compound & symmetry & case & experiment & method & remark & result \\
\hline
NaO & Cmce, orthorhombic & - & Na2O2 (hexagonal, P-62m): formation enthalpy -513.2 kJ/mol, or -1.33 eV/atom (298 K) & r2SCAN+D3(BJ)-ATM & - & ΔH$_f$ -1.2 eV/atom \\
K$_2$NaZnF$_6$ & - & (110)-cut slab, ca. 9 Å thick, outermost fluorine exchanged for chlorine & - & GGA-PBEsol & - & average nearest-neighbor distance 2.175 Å; out-of-plane distance between the outermost atoms 10.16 Å; nearest-neighbor distance between a substituted site and the rest of the film 2.773 Å \\
Ca$_2$Al$_2$O$_5$ & Ima2, orthorhombic & As dopant on an O site (site 1 of 3), dopant: As, 10% & - & DD-RSH-CAM & doubtful & calculated largest energy gap near the Fermi level 2.822 eV \\
W$_2$MoN$_3$ & P-6m2, hexagonal & (11-20) surface, 4.3 Å thick film & - & GGA-PBEsol & - & density of states N(E) averaged over approximately E$_F$ ± 0.2 eV 0.635 states/eV per atom \\
Mo$_2$Co$_2$Ni$_3$Si$_8$ & R3m, rhombohedral & Ge dopant on a Si site (site 6 of 8), 1 in every 24 substituted & - & vdW-DF3-opt2 & - & density of states N(E) averaged over approximately E$_F$ ± 0.4 eV 0.452 states/eV per atom \\
ZnCd3Ta2N6 & C2/m & - & - & vdW-DF-C09 & - & electron effective mass m* 0.56 m₀ \\
SnZrCl$_6$ & R-3, rhombohedral & Sb dopant on a Sn site, 1 in every 4 substituted & - & r²SCAN & - & total spin magnetic moment of the cell 1 Bohr magnetons; maximum local spin moment 0.257 Bohr magnetons \\
K$_3$Na$_2$I$_5$ & Immm, orthorhombic & (010) surface, 6.8 Å thick film & - & GAM & - & VBM depth below vacuum 5.7 eV \\